According to DFT (r2SCAN), Au2 In1 Mn1 (#225) has a density of 13.00 g/cm^3, a formation energy ΔE_cp relative to the most competing phases of 67 meV atom⁻¹, an atomization energy per atom of 3.37 eV atom⁻¹ and a DOS at the Fermi level of 0.36 per eV per atom.
According to DFT (r2SCAN), Bi1 Ga1 Pd2 Zr2 (#122) has a density of 8.85 g/cm^3, a formation energy ΔE_cp relative to the most competing phases of -19 meV atom⁻¹ and an atomization energy per atom of 4.83 eV atom⁻¹.
According to DFT (r2SCAN), Al1 Fe1 Rh2 (#225) has a density of 8.99 g/cm^3, an atomization energy per atom of 5.51 eV atom⁻¹ and a DOS at the Fermi level of 0.949 per eV per atom.
According to r2SCAN+rVV10, Cl6 Tl2 Zr1 (#14) has a density of 4.81 g/cm^3, a formation energy ΔE_cp relative to the most competing phases of -83 meV atom⁻¹ and an atomization energy per atom of 3.89 eV atom⁻¹. In experiments on Cl6 Tl2 Zr1 (Fm-3m), the density is 4.65 g/cm³.